DFT results

Calculations on Li2Zn3GeP4 (I-42m, #121) with r²SCAN yield a bulk modulus B of 73 GPa.
Calculations on Ba2NbO4 (P4/mmm, #123) with r²SCAN yield a bulk modulus B of 127 GPa.
Calculations on KTeOF3 (P2_1, #4) with r²SCAN yield a bulk modulus B of 17 GPa.
Calculations on RaHg (Cmcm, #63) with r²SCAN yield a bulk modulus B of 21 GPa.
With r²SCAN, we obtain for Al3ReO8 (Cmmm, #65) a bulk modulus B of 219 GPa.
With r2SCAN+rVV10, we obtain for CuZn2Ga (Pmm2, #25) a bulk modulus B of 107 GPa.
Calculations on Ir2Te5 (P-1, #2) with r²SCAN yield a bulk modulus B of 77 GPa.
With r²SCAN, we obtain for CdSb2 (Pna2_1, #33) a bulk modulus B of 37 GPa.
Calculations on Zn2HfMo4N8 (P2/m, #10) with r²SCAN yield a bulk modulus B of 270 GPa.
Calculations on PdScTe (F-43m, #216) with r²SCAN yield a bulk modulus B of 90 GPa.
With r2SCAN+rVV10, we obtain for LiMg4Pd4GeSb3 (Pmm2, #25) a bulk modulus B of 92 GPa.
With r²SCAN, we obtain for Os12GeSi11 (P3, #143) a bulk modulus B of 221 GPa.
With r²SCAN, we obtain for LiZr4N5 (I4/m, #87) a bulk modulus B of 230 GPa.
With r²SCAN, we obtain for SrAlSn (P6_3/mmc, #194) a bulk modulus B of 42 GPa.
With r²SCAN, we obtain for MnAuSn (F-43m, #216) a bulk modulus B of 91 GPa.
Calculations on Cr3(P2O7)2 (P-1, #2) with r2SCAN+U yield a bulk modulus B of 90 GPa.
Calculations on Al2B3 (R-3m, #166) with LDA yield a bulk modulus B of 173 GPa.
With r2SCAN+rVV10, we obtain for aluminium antimonide (AlSb) (Pm-3n, #223) a bulk modulus B of 43 GPa. As measured, AlSb (F-43m) has a bulk modulus of 58.1 GPa.
Calculations on Zn2SnSiP4 (I-4, #82) with r²SCAN yield a bulk modulus B of 82 GPa.
With r²SCAN, we obtain for Ba4Bi2Cd2O10(O2) (P1) a bulk modulus B of 90 GPa.
Calculations on ordered Sc0.25Al0.75N (P3m1, #156) with r²SCAN yield a bulk modulus B of 193 GPa.
Calculations on Sr2Al2TiGeO6(BO3)2 (P-3) with r²SCAN yield a bulk modulus B of 119 GPa.
Calculations on Cs4SnO4 (P-43n, #218) with r²SCAN yield a bulk modulus B of 34 GPa.
With r²SCAN, we obtain for ordered TiGe0.25Si1.75 (P-1, #2) a bulk modulus B of 132 GPa.
Calculations on gamma-TiCu (P4/nmm) with r²SCAN yield a bulk modulus B of 145 GPa.
Calculations on L10 FeNi (P4/mmm) with r²SCAN yield a bulk modulus B of 196 GPa.
With r²SCAN, we obtain for LaRuB4 (Pbam, #55) a bulk modulus B of 204 GPa.
With r²SCAN, we obtain for ZnGaPS (R3m, #160) a bulk modulus B of 82 GPa.
Calculations on BaWC2 (Pnma) with r²SCAN yield a bulk modulus B of 83 GPa.
Calculations on KBiO2 (C2/c, #15) with r²SCAN yield a bulk modulus B of 33 GPa.
Calculations on ZrMnFe4 (F-43m, #216) with r²SCAN yield a bulk modulus B of 123 GPa.
Calculations on InZr2TaO8 (P-1, #2) with r²SCAN yield a bulk modulus B of 225 GPa.